neutral S atom interacting with a neutral Sb atom in vacuum, head-on approach along the lowest potential curve found, at the stated c.m. energy by scalar-relativistic PBE0 (remark: not checked against measurements) → classical turning point at 1000 eV 0.576 angstrom, classical turning point at 3000 eV 0.388 angstrom
neutral Nb atom interacting with a neutral Cd atom in vacuum, energetically lowest electronic state obtained by scalar-relativistic r2SCAN → energy of the next electron configuration found above the lowest at 1.4 Å separation 0.74 eV, energy of the next electron configuration found above the lowest at 1.5 Å separation 0.75 eV, energy of the next electron configuration found above the lowest at 1.6 Å separation 0.80 eV, energy of the next electron configuration found above the lowest at 1.8 Å separation 0.83 eV, energy of the next electron configuration found above the lowest at 2 Å separation 0.74 eV, energy of the next electron configuration found above the lowest at 2.2 Å separation 0.37 eV
N in a subsurface interstitial site of stepped Ir(211), 1.4 × 10¹⁴ N atoms/cm², most stable position down to a depth of 2.15 Å by rev-vdW-DF2 → height h of N above the top atoms of the bare surface -0.84 angstrom, d_min(N–Ir) 1.86 angstrom, q_Bader(N) -0.75 e
RuAl(110) (clean surface), O atom (bonded to C, and to Ru of the surface; one of 3 alike) of intact adsorbed tricarbonyl(1,3-cyclohexadiene)ruthenium, θ = 1.00 nm⁻² by r2SCAN ΔSCF on r2SCAN+rVV10 geometries (remark: its lab check passed, but had no case like this) → binding energy Eb of the oxygen 1s level with respect to the Fermi energy after calibration to one experimental line 530.91 eV
Pbcn-phase Hf0.5Zr0.5O2 with Ga and Ta substituting 6.25% and 6.25% of the cations, respectively, zero stress, one Hf14Zr14Ga2Ta2O64 special quasirandom structure (SQS) by r²SCAN (remark: not checked against measurements) → pseudocubic short-axis length 4.914 angstrom, intermediate pseudocubic lattice constant 5.193 angstrom, long-axis lattice parameter of the pseudocubic cell 5.702 angstrom
NEt3 adsorbed on α-cristobalite SiO2(101) with 4.9 single silanols per nm², not dissociated, surface concentration 0.61E14 cm-2 by r2SCAN+rVV10 → Q_Bader(adsorbate), net 0.13 e, E_vac(after adsorption) − E_vac(before adsorption) -0.61 eV
anatase titanium(IV) oxide, Ni at the Ti position (Ni_Ti) by r2SCAN with HSE06 band edges (remark: less sure for a partly filled d or f shell; the host's gap is unsure; this method missed its lab check) → (3+/2+) defect level above the top of the valence band 0.54 eV, (3+/2+) defect level below the bottom of the conduction band 3.09 eV, (2+/0) defect level above the top of the valence band 0.93 eV, (2+/0) defect level below the bottom of the conduction band 2.71 eV, (0/-) defect level above the top of the valence band 1.62 eV, (0/-) defect level below the bottom of the conduction band 2.02 eV
a-SiOCN (11 at.% H, Si40O40N18C10H14 supercell), one Xe atom by transition-state theory on rev-vdW-DF2 on r2SCAN+rVV10 geometries (remark: not checked against measurements; the glass is a bond-switching model; may hold only below about 10^4 Pa; uncertain by an order of magnitude or more; a real film may be far more permeable) → 5-cell median of log₁₀ permeability at 25 °C in the dilute limit, with permeability in mol·m/(m²·s·Pa) -57.2
Ti (titanium) (P6_3/mmc), shear displacement of 1/3[-12-10] across the (10-10) slip plane by RPBE on r2SCAN geometries (remark: not checked against measurements) → unstable SFE with out-of-plane relaxation only 293 mJ/m²
(111) surface of aluminum carrying 3.6 Br per nm² on the terrace, etch step *AlBr + *Br → AlBr2(g) (the Al is an adatom, and takes Br from the terrace), 1.10 nm² surface cell by transition-state theory on r2SCAN+rVV10 (remark: not checked against measurements; another form of the site takes a further ligand with no barrier; the products lie above the transition state; the saddle may be that of another motion) → log10 of the barrier-crossing rate constant in s⁻¹ from the initial state, 25 °C 10.9, log10 of the barrier-crossing rate constant in s⁻¹ from the initial state, 250 °C 11.5, log10 of the barrier-crossing rate constant in s⁻¹ from the initial state, 600 °C 11.8
neutral Ne atom interacting with a neutral Nb atom in vacuum, lowest state found, positive when the dipole vector (− to +) points toward Nb by scalar-relativistic r2SCAN → dipole moment μ at an interatomic distance of 0.2 Å -1.73 D, dipole moment μ at an interatomic distance of 0.25 Å -1.78 D, dipole moment μ at an interatomic distance of 0.3 Å -1.85 D, dipole moment μ at an interatomic distance of 0.35 Å -2.01 D, dipole moment μ at an interatomic distance of 0.4 Å -2.23 D, dipole moment μ at an interatomic distance of 0.45 Å -2.72 D
elemental silicon-I, substitutional Re dopant (Re_Si), total spin moment of 2 μB in the +1 charge state and 1 μB in the 0 charge state by HSE (remark: such energies were too low in their lab check) → vertical photoluminescence energy for electron capture at charge +1 1.05 eV, vertical hole photoionization energy of the defect in charge state +1 0.09 eV
one titanium atom on a free-standing graphene sheet with a four-atom vacancy (a carbon atom and its three bonded neighbours removed) by r2SCAN+rVV10 (remark: this method missed its lab check) → E_sheet + E_free atom − E_sheet+atom at the most stable site 5.50 eV, most favourable site energy per Ti atom relative to bulk Ti -0.63 eV, ΔE at the most stable site, relative to an adatom on the defect-free sheet -4.00 eV
F/CoSi2(111) adlayer system with atomic F on the Si termination, surface cell area 1.12 nm² by r2SCAN+rVV10//rev-vdW-DF2 (remark: not checked against measurements; the surface itself rearranges) → E_form per adsorbate (mean, 13.5 nm⁻², F2(g) reference) -4.00 eV
wurtzite aluminium nitride (P6_3mc), K interstitial (K_i) by r²SCAN (remark: this charge state isn't settled) → shortest K–N separation, defect charge +1 2.17 angstrom, shortest K–N separation, defect charge -1 2.24 angstrom
gas-phase ion-pair formation e⁻ + AlH(OMe)2 → AlH(OMe)⁺ + OCH3⁻ + e⁻ by r2SCAN-D4//ωB97X-D3(BJ) (remark: not checked against measurements) → thermodynamic threshold energy at 0 K 10.22 eV
layered hexagonal AlN doped with 8.33 cat% Nd, held flat, zero stress, one Al44Nd4N48 special quasirandom structure (SQS) by DFT-LDA (remark: not checked against measurements) → a lattice parameter 3.346 angstrom, c-axis length 4.255 angstrom
the reaction Rh(EtCp)(CO)2* + O* → Rh(CO)2* + cyclo[C(CH2CH3)(O)CHCHCHCH]* on Rh(111) by harmonic transition-state theory on rev-vdW-DF2 (remark: this method missed its lab check on barriers; the saddle is only one stage's, and another may be higher; DFT didn't follow the whole path) → log10 of the forward rate constant in s⁻¹ at 200 °C, per site at unit coverages -6.5, log10 of the forward rate constant in s⁻¹ at 300 °C, per site at unit coverages -3.4, log10 of the forward rate constant in s⁻¹ at 400 °C, per site at unit coverages -1.1, log10(k_rev/s⁻¹) at 300 °C, per site at unit coverages -0.2
surface-bound SiCl2CH2CHCH2 on silicon-terminated NiSi2(111) by RPBE//rev-vdW-DF2 (remark: the same calculation in rev-vdW-DF2 missed its lab check) → formation energy referenced to gas-phase CH4, SiH4, HCl and H2 1.48 eV
amorphous HfO2 with 6.7 OH per nm², F atom (bonded to Hf, and to Hf of the surface; one of 3 alike) of intact adsorbed HfF4, coverage 0.84 per nm² by r2SCAN ΔSCF on r2SCAN+rVV10 geometries (remark: its lab check passed, but had no case like this; one small patch, and a learned potential made the glass) → binding energy Eb of the fluorine 1s level with respect to the vacuum level of the surface without adsorbates (calibrated to one measured line) 689.36 eV
the reaction Mo(N(CH3)2)3N* + H* → Mo(N(CH3)2)2N* + HN(CH3)2* on Mo/N-terminated β-Mo2N(001) by rev-vdW-DF2 (remark: this method puts whole depositions too far uphill) → reaction energy with each species adsorbed separately -0.14 eV
aqueous cleavage of the Ge-O bond of Ge(GeH3)3-OH (a cluster model of germanium) by F⁻, extra explicit waters: 3, etchant: 1 M, mechanism: associative by ωB97M-V/C-PCM//B3LYP-D4 (remark: this method missed its lab check) → Gibbs free energy barrier at 25 °C (largest rise from the reactants or any preceding minimum) 72.2 kJ mol⁻¹, decadic logarithm of the Eyring–Polanyi rate per bond in s⁻¹ at 25 °C with etchant at 1 mol dm⁻³ 0.1
Mg at the symmetric [1-210] tilt grain boundary with (10-12) boundary plane in hcp Ru, replacing Ru at the most open boundary site, coverage of one solute atom per 0.69 nm² by r²SCAN (remark: this method missed its lab check) → E_seg relative to a substitutional site in bulk Ru (negative if bound) -0.59 eV
β-trisilicon tetranitride, pair made of the H interstitial and the H interstitial (H_i–H_i), charge -1, spin 1/2, about Cs symmetry, nucleus: Si with 4 N at 1.74 to 1.85 Å, with the most spin, mean of 2 alike by DD-PBE0 on HSE06 geometries (remark: this charge is never the stable one) → spin-up minus spin-down electron count in the atom's Voronoi cell 0.244 electrons
melt-quenched amorphous InGaZnO4 (quench rate 270 K/ps), O atom (bonded to 4 Zn; 3.70 Å from the defect) at an O vacancy holding two H (charge +2; as one H on metal and a hydroxyl; the missing O was bonded to 1 In, 1 Ga and 2 Zn; nearest metals Ga at 1.8 Å, Zn at 2.1 Å, In at 2.3 Å, Zn at 2.5 Å and Zn at 3.3 Å) by HSE06 on r2SCAN geometries (remark: such values missed their lab check; a learned potential made the glass) → ¹⁷O quadrupole coupling C_Q (eQV_zz/h) 2.40 MHz
fluorinated β-Ga2O3(010) with 11.6 F/nm², reaction Ga* + 3 F* + 3 Zn(C2H5)2(g) → Ga vacancy + Ga(C2H5)3(g) + 3 ZnF(C2H5)(g) at a top Ga atom (originally bonded to 3 F and 2 O), 1.37 nm² surface cell by rev-vdW-DF2//r2SCAN+rVV10 (remark: r2SCAN+rVV10 missed its lab check on which materials etch; the surface is metastable, as it has a lower form) → overall reaction energy per atom removed 3.17 eV
surface reaction Al(C2H5)(acac)(ads) → Al(C2H5)(ads) + acac(ads) on Al/Rh-terminated RhAl(110), acac: acetylacetonate by optB88-vdW//rev-vdW-DF2 (remark: this method puts whole depositions too far uphill) → reaction energy with each species adsorbed separately 0.94 eV
4H-carborundum, Si interstitial (Si_i), 4H polytype, charge -1, spin 1/2, about C1 symmetry, nucleus: C with 4 Si at 1.87 to 1.92 Å, 2.66 Å from the atom with the most spin by HSE (remark: this charge is never the stable one) → smallest-magnitude principal value of the ¹³C hyperfine tensor 25.9 MHz, middle principal component of the carbon-13 HFC tensor (ordered by magnitude) 26.4 MHz, largest-magnitude principal value of the ¹³C hyperfine tensor 36.7 MHz, core contribution to A_iso(¹³C) -2.68 MHz
initially bare Mo(110), after adsorbing 7.2 S per nm², reaction S(g) → S(surface), 0.84 nm² cell by rev-vdW-DF2//r2SCAN+rVV10 (remark: r2SCAN+rVV10 missed its lab check) → cumulative average reaction energy up to this coverage, starting from zero -6.09 eV
gaseous CHBr, name: bromomethylene by B2GP-PLYP-D3(BJ)//ωB97X-D3(BJ) (remark: not checked against measurements) → VDE of the anion 1.76 eV
a-Al2O3/a-InGaZnO4 stack, In atom (bonded to 5 O at 2.10 to 2.21 Å; 6.6 Å into the amorphous InGaZnO4 from the interface) in a stack by PBEsol ΔSCF on HSE06 geometries (remark: atoms' shifts narrowly missed their lab check; one small model of the interface) → In 3d chemical shift from the average binding energy in the bulk-like region of the amorphous InGaZnO4 -0.16 eV, initial-state component of the indium 3d chemical shift from the mean peak position inside the amorphous InGaZnO4 -0.17 eV, total minus initial-state In 3d core-level shift (both relative to the mean line inside the amorphous InGaZnO4) 0.01 eV
scandium aluminum nitride ScAl7N8 (Cm), Co at the Sc position (Co_Sc), alloy with an ordered atomic arrangement by DD-RSH-CAM (remark: this method missed its lab check on levels) → free-to-bound emission linewidth at room temperature (electron capture in charge state 0) 0.63 eV